{"compound": "polar orthorhombic (Pca21) HfO2 with La on 6.25% of the cation sites and compensating vacancies on 1.56% of the O sites", "system": "(111) film at -1% biaxial strain, one quasi-random Hf30La2O63 cell, uniform polarization reversal with the polar and spacer layers swapping roles", "method": "r²SCAN+rVV10", "volume per cation site (at the transition state) [Å³]": 33.57, "theoretical band gap (at the transition state) [eV]": 4.50}
{"compound": "rock salt GaN with Mg on 37.5% of the cation sites and W on 12.5% of the cation sites", "system": "stress-free, one quasi-random Ga24Mg18W6N48 cell", "method": "r²SCAN+rVV10", "volume per cation site [Å³]": 19.76}
{"compound": "polar Pca2₁ phase of HfO2 with 6.25 cat.% Mg and 6.25 cat.% W", "system": "zero pressure, one Hf28Mg2W2O64 SQS", "method": "r²SCAN+rVV10", "volume per cation site [Å³]": 32.83, "mean polar displacement of the anions from their fluorite sites [Å]": 0.276}
{"compound": "polar orthorhombic (Pca21) Hf0.5Zr0.5O2 with La on 6.25% of the cation sites, Ce on 3.12% of the cation sites and compensating vacancies on 1.56% of the O sites", "system": "stress-free, one quasi-random Zr15Hf14La2CeO63 cell, uniform polarization reversal through the tetragonal structure", "method": "r²SCAN+rVV10", "remark": "the tetragonal structure is distorted", "volume per cation site (at the transition state) [Å³]": 34.51, "theoretical band gap (at the transition state) [eV]": 2.47}
{"compound": "HfO2 (polar orthorhombic Pca2₁) doped with Be on 3.12% of the cation sublattice and charge-balanced by vacancies on 1.56% of O sites", "system": "biaxially strained (-2%) (111) film, single Hf31BeO63 SQS, coherent polarization reversal through the tetragonal structure", "method": "r²SCAN+rVV10", "remark": "the tetragonal structure is distorted", "volume per cation site (at the transition state) [Å³]": 32.78, "theoretical band gap (at the transition state) [eV]": 4.81}
{"compound": "ferroelectric orthorhombic (Pca2_1) HfO2 with 1.56% uncompensated oxygen vacancies (per O site)", "system": "clamping: polar-phase (001) plane at 0% biaxial strain, orientation: lowest in energy for this phase, cell: Hf32O63", "method": "r²SCAN+rVV10", "volume per cation site [Å³]": 33.02, "mean in-plane stress (positive if tensile) [GPa]": 0.0}
{"compound": "GaN (wurtzite), In content 16.7% of cation sites", "system": "(0001) thin film, in-plane biaxial strain -2%, one Ga40In8N48 quasirandom supercell, homogeneous ferroelectric switching along the path through the planar h-BN-like configuration", "method": "r²SCAN+rVV10", "volume per cation site (at the transition state) [Å³]": 24.48, "c/a ratio (at the transition state)": 1.772, "theoretical band gap (at the transition state) [eV]": 1.89}